Task: estimate the r²SCAN+rVV10 result for MnS2 (P63mc) (spins parallel).
Answer: net moment 1.00 μB per atom

Task: estimate the HSE03 result for silver tetracyanoborate (P-43m).
Answer: onset of strong absorption (10 per μm) 5.782 eV, reflectance at 589 nm 5.417 %, refractive index at 589 nm 1.607, extinction coefficient at 589 nm 0.000, refractive index at 193 nm 1.732 and extinction coefficient at 193 nm 0.657

Task: estimate the HSE06 hybrid DFT result for Pb5Mg2Se2Te5 (R3m) (+0.5% (0001) biaxial strain).
Answer: theoretical smallest direct gap 0.985 eV, energy relative to the unstrained cell 0.330 meV/atom and mean in-plane stress, positive in tension 0.357 GPa

Q: What does SevenNet-0 (machine-learned potential) give for TiTa2Nb6 (P-31m)?
A: The bulk modulus is 159 GPa.

Task: estimate the r2SCAN meta-GGA result for MgLaCo2Sb2 (P-3m1).
Answer: density of states within about 0.2 eV of the Fermi level 0.636 states/eV per atom

Task: estimate the SevenNet-0 (machine-learned potential) result for Ba2Ni4Zn3Ga (P-4m2) (remark: without LO-TO splitting).
Answer: top optical phonon 183 cm⁻¹

Task: estimate the vdW-DF3-opt2 result for CsLiHgF6 (P-31c) (remark: doubtful: it includes the strain energy of another functional's geometry).
Answer: energy of formation -1.91 eV per atom

Q: What does OFR2 give for Ge4STe3 (R3m) (+1% (0001) biaxial strain)?
A: The energy relative to the unstrained cell is 0.778 meV/atom and the mean in-plane stress, positive in tension is 0.662 GPa.